Simulation summary

Crystal  Space group  Method  Remark  Enthalpy of formation [eV atom⁻¹]
W2V4C5Si  P3m1  OFR2  doubtful: it includes the strain energy of another functional's geometry  -0.2
BaSr₂Cu₆Al₃  C2/m, monoclinic  r2SCAN+D3(BJ)-ATM  -  -0.2
Cs₂Sb₂STe₃  P1, triclinic  MS0  -  -0.6
Y₃SbBi₂  P3̄m1, trigonal  OFR2  -  -1.1
K₂RuZnC₆N₆  Fm3̄m, cubic  r²SCAN  -  -0.2
Rb₂AgAuTe₂  P6̄m2, hexagonal  GGA-PBEsol  -  -0.6
PbSn₂S₂Se  Cmc2₁, orthorhombic  r²SCAN  -  -0.5
Li₂BaCaAs₂  P3̄m1, trigonal  r²SCAN  doubtful: it includes the strain energy of another functional's geometry  -1.2
calcite LuBO3  R-3c  LDA  -  -3.4
SbInSe₂  Cm, monoclinic  BEEF-vdW  -  -0.3
Hg₄SSeTe₂  Amm2, orthorhombic  LDA  -  -0.2
Sr₄Ga₂Al  R3̄m, rhombohedral  HSE  -  -0.2
ordered W₀.₇₅Mo₀.₂₅  Ama2, orthorhombic  TPSS  doubtful: it includes the strain energy of another functional's geometry  0.1
Li5HF4  R-3m  PET-MAD-S 1.6 (machine-learned potential)  -  -2.6
NbV2S3  R32  GGA-PBEsol  -  -1.0
Hf3C2P  P-3m1  GGA-PBEsol  -  -1.1